[HSE06] MgGeP2 (I-42d): theoretical energy gap = 2.11 eV; vs experimental value: MgGeP2 (sphalerite, F-43m): band gap = 2.0 eV
[DD-r²SCANH with spin-orbit coupling] trigonal MgGaSe2Br (P3m1, trigonal): theoretical energy gap = 2.48 eV
[HSE06] Na2GaBO4 (I-4): theoretical energy gap = 5.71 eV
[HSE06+D3] monoclinic AlOF (P2_1/c, monoclinic), without spin polarization: theoretical energy gap = 7.66 eV
[r2SCAN] rhombohedral K3Cu3AlF12 (R-3m, rhombohedral): theoretical energy gap = 0.72 eV
[r2SCAN] monoclinic GdHf2TaB6 (Pm, monoclinic): theoretical energy gap = 0.00 eV
[r²SCAN+rVV10] trigonal AgV3Se6 (P-31m, trigonal): theoretical energy gap = 0.00 eV
[DD-r²SCANH with spin-orbit coupling] tetragonal Ba3SiO3 (P4/nbm, tetragonal): theoretical energy gap = 1.39 eV
[HSE06] monoclinic Pb3(CO3)2F2 (Cm, monoclinic): theoretical energy gap = 4.98 eV
[r2SCAN] orthorhombic CuNI (Pnnm, orthorhombic): theoretical energy gap = 2.01 eV
[HSE06] tetragonal Cs5AuSe2 (P4/nmm, tetragonal): theoretical energy gap = 2.41 eV
[HSE06] CuAuI2 (P3121): theoretical energy gap = 3.08 eV